pristine tungsten (110) substrate, O atom (bonded to 3 W of the surface) of reacted CO2 (split into CO (on W) and O (on W)), adsorbate coverage of 0.88 per nm² by r²SCAN ΔSCF on r²SCAN+rVV10 geometries (remark: not checked against measurements; other products may be lower) => ΔEB(O 1s) relative to C-bonded O in CO2 gas with the surface's pre-adsorption work function added -5.95 eV, initial-state contribution to the O 1s core-level shift relative to O bonded to C in gas-phase CO2, with the work function of the adsorbate-free surface added -0.64 eV, O 1s final-state shift (screening part only) vs. C-bonded O in CO2(g), after adding the adsorbate-free surface work function -5.31 eV